Computed values

Q: What does DFT-r2SCAN give for a pair made of substitutional Bi and substitutional C in diamond cubic silicon (Fd3̄m) (total spin moment of 1 μB in the 0 charge state and 0 μB in the -1 charge state) (remark: this method missed its lab check)?
A: The acceptor ionization energy (-1/0) is 0.74 eV and the (-1/0) thermodynamic transition level below the conduction band edge is 0.03 eV.

Q: What does LAK on r2SCAN geometries give for Pmc2₁ MgZnO₂ with an Ga-for-Mg substitution level of 3.12% (6.6×10²⁰ cm⁻³) (ordered alloy, neutral dopants in a periodic supercell, undoped r2SCAN lattice parameters, without SOC) (remark: not checked against measurements)?
A: The ΔEV on doping (host-core aligned) is -0.015 eV, the spectral weight retained by the valence band edge is 96 %, the proportion of the VBM wavefunction residing on Ga is 0.0 %, the CBM energy of the doped crystal relative to the pristine CBM, after alignment at the host cores is -0.091 eV, the unfolded weight at the conduction band edge Ec is 98 % and the Ga contribution to the conduction band minimum is 2.4 %.

Q: What does LAK + defect scattering theory give for O at a vacancy of Cu near Cu on Al's site in Al3 Cu2 (P3̄m1) (replacing a single Al atom at Wyckoff position 2d) (remark: not checked against measurements)?
A: The orientationally averaged specific residual resistivity (dilute limit) is 32.8 μΩ cm per at.%.

Task: estimate the HSE06 on r2SCAN geometries result for an In atom (neighbours O at 2.12, 2.15, 2.19, 2.21 and 2.38 Å; nearest metal In at 3.13 Å; 2.16 Å from the defect) at an O vacancy holding one H (charge 0; as H on metal; the missing O was bonded to 2 In and 1 Ga; nearest metals In at 1.7 Å, Ga at 2.0 Å, In at 2.2 Å, Zn at 3.8 Å and In at 3.9 Å) in amorphous In-Ga-Zn-O (In:Ga:Zn = 2:1:1) (remark: not checked against measurements; a learned potential made the glass; it may ionize in a larger cell; this method's Ga and In couplings were 30 to 70% too small in two measured radicals; the isotropic part lacks core polarization; this form is never the stable one in HSE06).
Answer: isotropic ¹¹⁵In HFCC 1958 MHz, ¹¹⁵In hyperfine coupling tensor principal component (smallest in magnitude) 1903 MHz, A_mid(¹¹⁵In) (hyperfine principal value of intermediate magnitude) 1904 MHz and principal hyperfine parameter Aii of ¹¹⁵In (largest in magnitude) 2067 MHz

Task: estimate the r2SCAN+rVV10 result for a C atom (bonded to H and 2 C) of intact adsorbed CpH on bare NiSi(010), in the setting Pnma, whose b is the shortest axis (coverage 0.89 per nm²) (remark: the thin slab distorts; the surface is metastable, as it has a lower form).
Answer: d(C–H) 1.08 Å, C-C bond length (min) 1.36 Å, longest C–C bond length 1.50 Å and perpendicular height above the outermost heavy atom of the adsorbate-free substrate 2.1 Å

Task: estimate the RPBE result for tungsten impurity diffusion along the Σ7 [1̄11](321) STGB of FCC rhodium (remark: the same calculation in r2SCAN missed its lab check).
Answer: energy difference between substitutional W and the most stable state of W there 0.00 eV and relative energy of the substitutional W–vacancy pair on Rh sites, referenced to the most stable W state there 0.91 eV

Task: estimate the r2SCAN+rVV10 result for the etch step (*N)SiCl3 + Cl2(g) → *NCl + SiCl4(g) (Cl2 breaking the last Si-N back bond; once the site has reacted with 2 HCl) on (0001)-oriented β-Si₃N₄ capped with Cl and NH at respective areal densities of 6.0 and 6.0 per nm² (1.50 nm² surface cell) (remark: includes the strain of a crowded layer; one edge is a state of the slab's back).
Answer: slab HOMO energy vs. vacuum before the reaction step -6.51 eV, vacuum-referenced lowest unoccupied eigenvalue of the slab prior to the step -1.90 eV and E_HOMO of the reacted slab (E_vac = 0, any gas product removed) -6.34 eV

Q: What does RPBE give for S_Co substitution at the Σ11 (113)[11̄0] STGB in CaF2-type CoSi₂ (solute coverage 1.07 atoms/nm²) (remark: not checked against measurements)?
A: The E_seg (best site, relative to the matching site in bulk CoSi₂, negative if bound) is -0.72 eV.

Q: What does DFT-r2SCAN give for Ti substituting for Si at the coincidence interface of C54 TiSi₂(001) with N-terminated wurtzite AlN(0001̄) (one antisite per 0.79 nm² of interface, 4:9 surface-cell match, rotation angle 0.1°, AlN under 2.5% and 1.9% in-plane strain, a shortest, c longest) (remark: not checked against measurements; an idealized interface, with no sites tried inside the AlN; the conductor would break within itself first; the fracture surfaces are metastable)?
A: The ΔE_seg^s, bulk TiSi₂ substitutional site → TiSi₂ fracture surface, antisite atom (negative if segregation is favored) is -1.93 eV.

Task: estimate the PBEsol ΔSCF on r2SCAN+rVV10 geometries result for a C atom (in a molecule with no bond to the surface; bonded to 2 C and 2 Co) of intact adsorbed dicobalt hexacarbonyl tert-butylacetylene on hydroxylated α-Al₂O₃(0001) surface with 15.3 bridging OH groups per nm² (surface coverage 0.73 nm⁻²) (remark: its lab check passed, but had no case like this).
Answer: C 1s BE (vs. E_vac of the adsorbate-free surface, one-point calibration to experiment) 289.61 eV

Q: What does HSE06+D3(BJ) give for the O interstitial near the amorphous HfO₂/monolayer MoS₂ interface (0.1 Å into the monolayer MoS2 from interface 2, bonded to 3 Hf at charge +2, bonded to 3 Hf at charge -2) (remark: one site in one model; a metastable level; includes a wider rearrangement of the stack; the defect moves or rebonds away from this site; this method missed its lab check)?
A: The trap energy ET − EV for the +1/0 transition, with respect to the a-HfO₂ valence band is 1.01 eV and the trap depth below the conduction band of amorphous HfO₂, +1/0 transition is 4.55 eV.

Q: What does r2SCAN with semicore states give for an O atom (bonded to 3 Ga at 1.89 to 1.94 Å) (the higher in coupling of 2 such) in amorphous Ga-Zn oxide (Ga:Zn = 5:1) (defect-free, quenched sample 6) (remark: such values missed their lab check; a learned potential made the glass)?
A: The ¹⁷O quadrupolar coupling constant C_Q is 6.83 MHz.

Task: estimate the DFT-PBEsol result for the band of the Mo-O stretch of O bonded to Mo and Ti (one mode per cell) at the reacting site after the step MoO2Cl2 → MoO2Cl* + Cl* on clean anatase TiO₂(101) (cell area 1.2 nm²) (remark: the product may have lower forms).
Answer: d_avg of the bonds involved in the stretching mode 1.753 Å

Q: What does r2SCAN ΔSCF on r2SCAN+rVV10 geometries give for a C atom (bonded to 3 H and C; one of 12 alike) of intact adsorbed Hf(OtBu)4 on hydroxylated monoclinic HfO₂(1̄11) surface (2.3 terminal OH/nm², 2.3 bridging OH/nm²) (surface coverage 0.57 nm⁻²) (remark: not checked against measurements)?
A: The core-level C 1s binding-energy shift (relative to C bonded to 3 H and C in gaseous Hf(OtBu)4) is -0.59 eV, the initial-state part of the C 1s shift (relative to C bonded to 3 H and C in gaseous Hf(OtBu)4) is 0.50 eV and the final-state (screening) part of the C 1s shift (relative to C bonded to 3 H and C in gaseous Hf(OtBu)4) is -1.09 eV.

Q: What does RPBE on r2SCAN+rVV10 geometries give for single Pb atom on freestanding monolayer 1H-WSe₂ with one W and three adjacent Se atoms removed from the upper face (remark: the same calculation in r2SCAN+rVV10 missed its lab check)?
A: The E_sheet + E_free atom − E_sheet+atom at the most stable site is 2.29 eV, the ETS (through-sheet penetration, free atom = 0) is -1.07 eV, the energy at the most stable site relative to an adatom on the pristine sheet is -1.87 eV and the relative energy of the pass-through transition state (zero: adatom on pristine sheet) is -0.64 eV.

Q: What does DFT-r2SCAN give for a single interstitial Ga atom in a-Ti₄₇N₃₃O₂₀ (relaxed from the largest voids, site-averaged) (remark: a learned potential made the glass)?
A: The electrons lost by Ga at the lowest-barrier hop's transition state (Bader analysis) is 0.05 e, the volume of the Bader basin of Ga at the easiest hop's saddle is 17.4 Å^3, the magnetic moment of Ga at the saddle point of the jump with the lowest migration barrier is 0 Bohr magnetons and the d_min(Ga–X), X = any atom, at the lowest-energy-barrier saddle point is 2.04 Å.

Task: estimate the r2SCAN+rVV10//rev-vdW-DF2 result for an adlayer of acac on Al/Cu-terminated θ-CuAl2(101) (1.88 nm² cell, acac: acetylacetonate) (remark: not checked against measurements; the surface itself rearranges).
Answer: adlayer formation energy per adsorbate at 4.3 nm⁻², from CH₄(g), H₂O(g) and H₂(g) 4.73 eV

Q: What does r2SCAN+rVV10 give for P42/nmc-phase HfO₂ whose cation sites are 12.5% Gd and whose O sites are 3.12% vacant, the vacancies compensating the dopant (in-plane cell vectors of the polar phase's (001) plane scaled by -2% biaxial strain, own orientation of lowest energy, one special quasi-random Hf₂₈Gd₄O₆₂ cell) (remark: the tetragonal cell is distorted, and is tetragonal only on average)?
A: The average bond distance of Gd to its bonded neighbors is 2.349 Å.

Q: What does DFT-r2SCAN give for an O atom (bonded to 3 In and 1 Ga; 3.66 Å from the defect) at two interstitial H from a split H2 (charge 0; as one H on metal and a hydroxyl; the metals nearest to either H are Zn at 1.9 Å, In at 1.9 Å, Ga at 2.4 Å, In at 2.5 Å and Zn at 3.2 Å) in InGaZnO₄ in a low-density amorphous state at 4.75 g/cm³ (remark: such values missed their lab check; a learned potential made the glass)?
A: The ¹⁷O quadrupolar coupling constant C_Q is -2.64 MHz and the quadrupolar asymmetry parameter ηQ is 0.53.

Q: What does LAK on r2SCAN geometries give for an O atom (bonded to 1 In and 3 Zn; 2.45 Å from the defect) at an O vacancy with one H 3.7 Å away (charge +1; as H on metal; the missing O was bonded to 3 In and 2 Zn; the metals nearest to the vacant site are Zn at 2.2 Å, In at 2.2 Å, In at 2.3 Å, In at 2.5 Å and Zn at 2.5 Å) in amorphous In-Ga-Zn-O (In:Ga:Zn = 2:1:3) (remark: such values missed their lab check; a learned potential made the glass)?
A: The ¹⁷O quadrupolar coupling constant C_Q is -1.81 MHz.

Q: What does r2SCAN+rVV10 on r2SCAN geometries give for an extra Rh atom in amorphous Si2N2O (charge +3, Fermi level at mid-gap, mean over cells' lowest sites) (remark: not checked against measurements; a learned potential made the glass; the guest binds to a flaw of the glass in some cells)?
A: The incorporation energy with respect to bulk Rh is 7.77 eV and the solution energy relative to a free rhodium atom is 1.99 eV.

Q: What does harmonic transition-state theory on optB88-vdW//rev-vdW-DF2 give for the reaction TiBr4* → TiBr3* + Br* on Si-terminated C54-TiSi2(111) precovered with 3.7 N(CH3)2 per nm² (1.36 nm² cell) (remark: the same calculation in rev-vdW-DF2 missed its lab check on clean surfaces' barriers; the surface itself rearranges; the layer rearranges into a higher form than its reference, and a lower one may exist; the barrier may be far too high, as the top wasn't joined to the reactant; no saddle, as the path falls straight to the products; may be too fast, as any rise to the separated fragments isn't counted)?
A: The base-10 logarithm of the reaction probability per incident gas molecule at 300 °C, if not blocked by the layer is -8.3.

Q: What does DFT-HSE06 give for Si on Ga's site with added H near the interface of Si3N4 on the polar faces of GaN (at a depth of 3.3 Å in GaN, measured from interface 1 between its Ga face (0001) and Si₃N₄) (remark: one site in one model; the passivant doesn't stay bonded at the defect; not checked against measurements)?
A: The energy gained by binding H, relative to interstitial H 4.9 Å into GaN, for EF at the GaN valence-band edge is -0.38 eV and the hydrogen binding energy (> 0 if bound) relative to the interstitial 4.9 Å within GaN, EF at mid-gap of GaN is -0.38 eV.

Task: estimate the result of a mean-field microkinetic model on RPBE//rev-vdW-DF2 (worse than guessing on published processes) for thermal ALD of MoSi2 on Si-terminated hexagonal MoSi2(10-11) from MoH2Cp2, then Si2Cl6, then H2 (doses: 10 Pa for 2 s then 100 Pa for 10 s then 100 Pa for 10 s, with 5 s purges) (remark: this model missed its lab check; growth from the precursor alone may be false; the model has no sink for the precursor's carbon, so any that stays limits growth; no growth of MoSi2; that may be false, as this functional puts deposition too far uphill).
Answer: net growth per cycle (GPC) of Mo at 100 °C 0.00 atoms/nm², net growth per cycle (GPC) of Si at 100 °C 0.00 atoms/nm², net growth per cycle (GPC) of Mo at 200 °C 0.00 atoms/nm², net growth per cycle (GPC) of Si at 200 °C 0.00 atoms/nm², net growth per cycle (GPC) of Mo at 300 °C 0.00 atoms/nm² and net growth per cycle (GPC) of Si at 300 °C 0.00 atoms/nm²